DFT results

| compound | symmetry | system | functional | remark | electron affinity (EA) [eV] | experiment |
|---|---|---|---|---|---|---|
| trigonal ordered In0.5Ga0.5Se | P3m1, no. 156 | free-standing 2D crystal, 1 layer thick | PBE0@PBE | doubtful | 3.63 | - |
| MgZnO2 | R-3m | (11-20) surface, 9.0 Å film | HSE06@PBE | - | 3.39 | - |
| tetragonal Sr2HfSnO6 | I4/m, no. 87 | (100) face, 5.6 Å thick film | LDA | - | 2.70 | - |
| ScGe2SbS5 | P3m1 | sheet, 1 layer | PBEsol0 | doubtful | 4.05 | - |
| hexagonal LiAgF2 | P6_3/mmc, no. 194 | (11-20) face, 7.3 Å thick film | HSE06@PBE | - | 4.16 | - |
| In6Te3SeS2 | - | free-standing 2D crystal | r²SCAN | doubtful | 4.06 | - |
| GaAl2AsSb2 | Imm2 | (100) surface, 8.5 Å film | HSE03 | - | 3.95 | - |
| MgO (magnesium oxide) | - | (110) thin film, approximately 8 Å thick, with Cd on the outermost Mg sites | PBE+D3(BJ) | - | 4.34 | - |
| ZnO (zinc oxide) | - | (10-10) thin film, thickness t ≈ 11 Å | GGA-PBE | - | 4.93 | - |
| tetragonal hafnia | - | (100) face, 3.5 Å thick film | HSE06@PBE | - | 1.60 | HfO2 (phase not stated): electron affinity = 2.7 eV |
| Hg5SSe2Te2 | R3m | (11-20) surface, 6.8 Å film | GGA-PBE | - | 4.57 | - |
| rhombohedral perovskite LAO | - | (11-20) face, 10.7 Å thick film | r²SCAN | - | 2.18 | - |
| vacancy-ordered double perovskite Cs2PtBr6 | Fm-3m | (110) surface, 15.0 Å film | LAK | - | 5.02 | - |
| SnSiGe2 | P3m1 | (11-20) surface, 4.1 Å film, hydrogen-capped | GGA-PBEsol | - | 2.92 | - |
| monoclinic ordered Hf0.5Ti0.5O2 | P2_1/m, no. 11 | (010) face, 5.5 Å thick film | HSEsol | - | 3.23 | - |
| tetragonal zirconium dioxide | - | (100) face, 5.4 Å thick film | HSE06@PBE | - | 1.52 | ZrO2 (phase not stated): electron affinity = 2.5 eV |
| rhombohedral InGaSe3 | R3c, no. 161 | (11-20) face, 10.2 Å thick film | r²SCAN | - | 5.32 | - |
| wurtzite aluminum nitride | P6_3mc, no. 186 | (10-10) face, 10.8 Å thick film | GGA-PBEsol | - | 3.12 | AlN (P63mc): electron affinity = 1.9 eV |
| alpha-magnesium chloride | - | free-standing 2D crystal, 4-layer | HSE06@PBE | - | 1.97 | - |
| beta-silicon nitride | - | (0001) face, 7.3 Å thick film | PBE+D3(BJ) | - | 3.90 | Si3N4 (amorphous): electron affinity = 2.1 eV |
| zinc-blende CdTe | F-43m | (110) surface, 7.0 Å film | HSE06@PBE | - | 3.58 | CdTe (cubic, F-43m): electron affinity = 4.28 eV |
| rhombohedral PbSnSeTe | R3m, no. 160 | (11-20) face, 6.7 Å thick film | GGA-PBE | - | 3.99 | - |
| trigonal GaAl2Sb3 | P3m1, no. 156 | (11-20) face, 4.3 Å thick film | r2SCAN+rVV10 | - | 3.72 | - |
| Ge3N4 | - | (0001) film, about 8 Å thick, with As for the outermost N | GGA-PBE | - | 4.58 | - |
| HfSSe | - | free-standing 2D crystal | rev-vdW-DF2 | - | 5.14 | - |
| trigonal ordered InP0.5Sb0.5 | P3m1, no. 156 | (11-20) face, 8.9 Å thick film | r²SCAN | - | 3.90 | - |
| trigonal ordered Cd0.5Zn0.5Se | P3m1, no. 156 | (11-20) face, 4.2 Å thick film | GGA-PBEsol | - | 3.70 | - |
| Ga2TeSe | P3m1 | sheet, 2 layers | HSE06@PBE | doubtful | 4.21 | - |
| rhombohedral Tl2O (thallium(I) oxide) | R-3m, no. 166 | free-standing 2D crystal, 2-layer | r²SCAN | - | 3.85 | - |
| CsAsF6 | R-3 | (11-20) surface, 11.1 Å film | MS2 | - | 3.26 | - |
| rutile TiO2 | P42/mnm | (001) surface, 7.4 Å film | GGA-PBE | - | 4.10 | TiO2 (rutile, P42/mnm): electron affinity = 3.9 eV (approximate) |
| trigonal ScCuS2 | P3m1, no. 156 | (11-20) face, 7.4 Å thick film | HSEsol | - | 3.28 | - |